DFT results

Compound  Symmetry  Method  Remark  Magnetic moment per atom [Bohr magnetons per atom]
cubic Zr3Zn2O  P4132  DFT-r2SCAN  the magnetic order is undecided  0.1
La4SiO2  Cmcm  r2SCAN+rVV10  the magnetic order is undecided  0.1
GaAlSb2  P-4m2  r2SCAN+rVV10  -  0.0
BaSn(BO3)2  R-3  DFT-HSE06  -  0.0
tetragonal Mn5ZnGa4  P4/mmm  DFT-r2SCAN  the magnetic order is undecided  0.3
orthorhombic YSe3  Cmcm  rev-vdW-DF2  -  0.0
hexagonal LiAgGa  P63/mmc  DFT-r2SCAN  -  0.0
monoclinic La3YSc4O12  Pm  DFT-HSE06  -  0.0
triclinic Cu5Zn6V6O26  P-1  r2SCAN+U  the magnetic order is undecided  0.0
monoclinic Hg4In5Te  C2/m  DFT-r2SCAN  -  0.0
Nb7Rh  R-3m  DFT-r2SCAN  -  0.0
CuNb2Te4  P21/m  r2SCAN+rVV10  -  0.0
tetragonal Ba2Sn2Bi  P4/mbm  r2SCAN+rVV10  -  0.0
La2Cu2Hg  Cmmm  DFT-r2SCAN  -  0.0
rhombohedral Sc4CP2  R-3m  DFT-r2SCAN  -  0.0
orthorhombic Hf3CuO  Cmcm  DFT-r2SCAN  -  0.0